DFT results

DFT-PBEsol gives HfO2 + 12.5 at.% Y (cation basis), orthorhombic Pbca, antipolar, with 3.12% of O sites empty to balance the dopant charge (polar-phase (111) in-plane lattice, ε_∥ = -2%, this phase in its lowest-energy epitaxial orientation, single quasirandom Hf28Y4O62 supercell) (remark: not checked against measurements) a min(a_pc, b_pc, c_pc) of 5.033 Å, an intermediate axis length of the pseudocubic unit cell of 5.079 Å and a length of the longest pseudocubic cell edge of 5.176 Å.
r2SCAN+rVV10 predicts that polar orthorhombic (Pca21) ZrO2 with La on 6.25% of the cation sites and Nb on 6.25% of the cation sites (clamped to the polar phase's (001) plane at -2% biaxial strain, in its own lowest orientation, one quasi-random Zr28La2Nb2O64 cell) (remark: not checked against measurements) has a min(a_pc, b_pc, c_pc) of 4.995 Å, an intermediate axis length of the pseudocubic unit cell of 5.187 Å and a length of the longest pseudocubic cell edge of 5.314 Å.
DFT (LDA) gives antipolar orthorhombic (Pbca) HfO2 with Er on 6.25% of the cation sites and compensating vacancies on 1.56% of the O sites (clamped to the polar phase's (111) plane at 0% biaxial strain, in its own lowest orientation, one quasi-random Hf30Er2O63 cell) (remark: not checked against measurements) a min(a_pc, b_pc, c_pc) of 4.993 Å, an intermediate axis length of the pseudocubic unit cell of 5.022 Å and a length of the longest pseudocubic cell edge of 5.179 Å.
DFT-r2SCAN gives antipolar orthorhombic (Pbca) HfO2 with Ce on 12.5% of the cation sites (clamped to the polar phase's (001) plane at +2% biaxial strain, in its own lowest orientation, one quasi-random Hf28Ce4O64 cell) (remark: not checked against measurements) a min(a_pc, b_pc, c_pc) of 4.989 Å, an intermediate axis length of the pseudocubic unit cell of 5.187 Å and a length of the longest pseudocubic cell edge of 5.395 Å.
DFT-r2SCAN gives P21/c Hf0.5Zr0.5O2 with 3.12% of the cations replaced by Zn, charge-balanced by O vacancies at 1.56% site concentration (polar-phase (111) in-plane lattice, ε_∥ = +2%, this phase in its lowest-energy epitaxial orientation, single quasirandom Zr16Hf15ZnO63 supercell) (remark: not checked against measurements) a min(a_pc, b_pc, c_pc) of 4.974 Å, an intermediate axis length of the pseudocubic unit cell of 5.134 Å and a length of the longest pseudocubic cell edge of 5.328 Å.
DFT (LDA) predicts that t-phase ZrO2 (space group P42/nmc) with 6.25 cation% Sn (polar-phase (111) in-plane lattice, ε_∥ = 0%, this phase in its lowest-energy epitaxial orientation, single quasirandom Zr30Sn2O64 supercell) (remark: not checked against measurements) has a min(a_pc, b_pc, c_pc) of 5.031 Å, an intermediate axis length of the pseudocubic unit cell of 5.037 Å and a length of the longest pseudocubic cell edge of 5.141 Å.
DFT-r2SCAN gives Hf0.5Zr0.5O2 + 12.5 at.% Sc (cation basis), orthorhombic Pbca, antipolar, with 3.12% of O sites empty to balance the dopant charge (polar-phase (001) in-plane lattice, ε_∥ = +2%, this phase in its lowest-energy epitaxial orientation, single quasirandom Hf14Zr14Sc4O62 supercell) (remark: not checked against measurements) a min(a_pc, b_pc, c_pc) of 4.975 Å, an intermediate axis length of the pseudocubic unit cell of 5.155 Å and a length of the longest pseudocubic cell edge of 5.339 Å.
DFT-HSE06 gives holmium-doped tetragonal Hf0.5Zr0.5O2 (space group P42/nmc) with Ho on 18.8% of its cation sites and compensating vacancies on 4.69% of its O sites (unstressed, disorder represented by a single Hf13Zr13Ho6O61 quasirandom cell) (remark: not checked against measurements; the tetragonal cell is distorted, and is tetragonal only on average; nearer to cubic than to tetragonal) a min(a_pc, b_pc, c_pc) of 5.133 Å, an intermediate axis length of the pseudocubic unit cell of 5.142 Å and a length of the longest pseudocubic cell edge of 5.143 Å.
DFT (LDA) predicts that P21/c Hf0.75Zr0.25O2 with 12.5% of the cations replaced by Sc, charge-balanced by O vacancies at 3.12% site concentration (unstressed, disorder represented by a single Hf21Zr7Sc4O62 quasirandom cell) (remark: not checked against measurements) has a min(a_pc, b_pc, c_pc) of 5.077 Å, an intermediate axis length of the pseudocubic unit cell of 5.127 Å and a length of the longest pseudocubic cell edge of 5.223 Å.
DFT-HSE06 gives monoclinic (P21/c) ZrO2 with La on 6.25% of the cation sites, Sc on 6.25% of the cation sites and compensating vacancies on 3.12% of the O sites (stress-free, one quasi-random Zr28La2Sc2O62 cell) (remark: not checked against measurements) a min(a_pc, b_pc, c_pc) of 5.186 Å, an intermediate axis length of the pseudocubic unit cell of 5.219 Å and a length of the longest pseudocubic cell edge of 5.322 Å.
DFT-PBEsol predicts that Hf0.5Zr0.5O2, antipolar o-phase (Pbca), La on 6.25% of cation sites, 1.56% of O sites vacant for charge compensation and another 1.56% of O sites vacant without compensation (unstressed, disorder represented by a single Hf15Zr15La2O62 quasirandom cell) (remark: not checked against measurements) has a min(a_pc, b_pc, c_pc) of 5.027 Å, an intermediate axis length of the pseudocubic unit cell of 5.096 Å and a length of the longest pseudocubic cell edge of 5.257 Å.
DFT-HSE06 predicts that tetragonal (P42/nmc) HfO2 with La on 12.5% of the cation sites and F on 6.25% of the anion sites (stress-free, one quasi-random Hf28La4O60F4 cell) (remark: not checked against measurements; the tetragonal cell is distorted, and is tetragonal only on average) has a min(a_pc, b_pc, c_pc) of 5.183 Å, an intermediate axis length of the pseudocubic unit cell of 5.189 Å and a length of the longest pseudocubic cell edge of 5.205 Å.
DFT-PBEsol gives the tetragonal polymorph of ZrO2 (P42/nmc) with 3.12% of its cation sites taken by Ge and 3.12% by Sn (unstressed, disorder represented by a single Zr30GeSnO64 quasirandom cell) (remark: not checked against measurements) a min(a_pc, b_pc, c_pc) of 5.066 Å, an intermediate axis length of the pseudocubic unit cell of 5.068 Å and a length of the longest pseudocubic cell edge of 5.184 Å.
DFT (LDA) predicts that tetragonal (P42/nmc) HfO2 co-doped with Al on 6.25% and Gd on 6.25% of the cation sites, with compensating vacancies on 3.12% of the O sites (unstressed, disorder represented by a single Hf28Al2Gd2O62 quasirandom cell) (remark: not checked against measurements; the tetragonal cell is distorted, and is tetragonal only on average) has a min(a_pc, b_pc, c_pc) of 5.034 Å, an intermediate axis length of the pseudocubic unit cell of 5.038 Å and a length of the longest pseudocubic cell edge of 5.089 Å.
DFT-PBEsol gives Sr,Ta:Hf0.5Zr0.5O2, orthorhombic Pbcn, 3.12% Sr + 6.25% Ta on cation sites (unstressed, disorder represented by a single Zr15Hf14Ta2SrO64 quasirandom cell) (remark: not checked against measurements) a min(a_pc, b_pc, c_pc) of 4.953 Å, an intermediate axis length of the pseudocubic unit cell of 5.202 Å and a length of the longest pseudocubic cell edge of 5.696 Å.
DFT-HSE06 gives La/H co-substituted tetragonal Hf0.5Zr0.5O2 of space group P42/nmc, with La on 3.12% of cation sites and H on 1.56% of anion sites (unstressed, disorder represented by a single Zr16Hf15LaO63H quasirandom cell) (remark: not checked against measurements) a min(a_pc, b_pc, c_pc) of 5.087 Å, an intermediate axis length of the pseudocubic unit cell of 5.093 Å and a length of the longest pseudocubic cell edge of 5.212 Å.
DFT-HSE06 predicts that Sr-W co-doped m-ZrO2 (P21/c), 6.25 cat% Sr and 6.25 cat% W (unstressed, disorder represented by a single Zr28Sr2W2O64 quasirandom cell) (remark: not checked against measurements) has a min(a_pc, b_pc, c_pc) of 5.175 Å, an intermediate axis length of the pseudocubic unit cell of 5.210 Å and a length of the longest pseudocubic cell edge of 5.356 Å.